DFT results

Calculations on K2NaH3 in P-3m1 with DFT-r2SCAN yield an energy above hull of 31 meV/atom, a cohesive energy of 1.89 eV/atom and a density of 1.48 g/cm³.